First-principles data

neutral P atom interacting with a neutral Ta atom in vacuum, lowest electronic state found, relative to the separate atoms
functional: scalar-relativistic r2SCAN
remark: not checked against measurements; lacks spin-orbit coupling, which matters here
pair interaction energy at an interatomic distance of 1.5 Å: 10.22 eV
pair interaction energy at an interatomic distance of 1.6 Å: 4.324 eV
pair interaction energy at an interatomic distance of 1.8 Å: -2.013 eV
pair interaction energy at an interatomic distance of 2 Å: -4.204 eV

zinc-blende SiGe in #216, V_Si-V_Ge pair, an ordered alloy, charge -3, spin 1/2, about C1 symmetry
functional: HSE
remark: sensitive to the k-mesh
total spin population on the Ge atoms: 0.65 electrons
total spin population on the Si atoms: 0.35 electrons

c-Si, Cd_i center, charge +1, spin 1/2, about Td symmetry, nucleus: Si with 4 Si at 2.35 to 2.36 Å, 4.72 Å from the atom with the most spin, mean of 4 alike
functional: PBEsol on HSE06 geometries
remark: this charge is never the stable one; probably depends on the cell's size; the isotropic part lacks core polarization
A_iso(²⁹Si): -21.1 MHz
anisotropic ²⁹Si hyperfine constant b (A∥ = a + 2b): -0.22 MHz

α-cristobalite SiO2(101) with 4.9 single silanols per nm², etch step (*O)Si(OH)3 + H2O(g) + H2O(g) → *OH + H2O(g) + Si(OH)4(g) (H2O breaking the last Si-O back bond, with a second H2O as the proton's relay; once the site has reacted with 2 H2O), 1.63 nm² cell
functional: r2SCAN+rVV10
remark: the saddle covers only a later part of the step
lower limit of the imaginary vibrational frequency at the transition state: 618 cm-1

4H-SiC in #186, N_C-F_C pair, 4H polytype, charge +1, spin 1/2, on the hexagonal site of C and the quasi-cubic site of C, about C1 symmetry, nucleus: F with 1 Si at 1.61 Å, part of the defect, 2.24 Å from the atom with the most spin
functional: HSE
remark: this charge is never the stable one; in a test radical the isotropic part was over 25% off the all-electron value
smallest-magnitude principal value of the ¹⁹F hyperfine tensor: 182 MHz
intermediate-magnitude principal value of the ¹⁹F hyperfine tensor: 193 MHz
largest-magnitude principal value of the ¹⁹F hyperfine tensor: 325 MHz
core-polarization contribution to the isotropic ¹⁹F hyperfine constant: -25.8 MHz

Ru(cod)(CO) adsorbed on Ru(0001), cod: 1,5-cyclooctadiene
functional: rev-vdW-DF2
nearest-neighbour distance from adsorbate Ru to surface Ru: 2.44 angstrom
d_min(C–Ru), adsorbate C to surface Ru: 2.13 angstrom
d_min(O–Ru), adsorbate O to surface Ru: 2.18 angstrom
d_max(Ru-C) within the adsorbate: 2.21 angstrom
largest C-C bond length inside the adsorbate: 1.56 angstrom
C-O bond length of the adsorbed species: 1.26 angstrom

fluorine incorporated in place of oxygen in an amorphous oxide of In, Ga and Zn in the atomic ratio 1:1:4, mean over sites, Fermi level at the conduction band minimum, against ½F2 and ½O2
functional: DD-PBE0
remark: a learned potential made the glass; not checked against measurements; some of its traps are shallow in r2SCAN, and may ionise in a larger cell
formation energy in charge state -1: 0.34 eV

an isolated pair of neutral Zn and Kr atoms, lowest electronic state found, classical scattering by the repulsive part of the potential, Zn striking Kr at rest, by laboratory energy
functional: scalar-relativistic r2SCAN
remark: not checked against measurements
nuclear stopping cross-section Sn(E) at E = 178 eV: 348 eV Å²
nuclear stopping cross-section Sn(E) at E = 534 eV: 640 eV Å²
nuclear stopping cross-section Sn(E) at E = 1780 eV: 1200 eV Å²
nuclear stopping cross-section Sn(E) at E = 5341 eV: 1860 eV Å²